Calculated properties

SrBi2O4 (space group C2/m), O vacancy, site 4i at 0.33 0 0.58; DD-RSH-CAM; 300 K emission peak width (FWHM) for capture of a VBM hole by the +1 charge state: 0.78 eV
Hf$_3$ZrO$_8$ (space group I-42m, No. 121), substitutional niobium impurity at the hafnium site (Nb$_\text{Hf}$), 2a site at (0, 0, 0); hybrid DFT (HSE06); 300 K emission peak width (FWHM) for capture of a VBM hole by the 0 charge state: 0.70 eV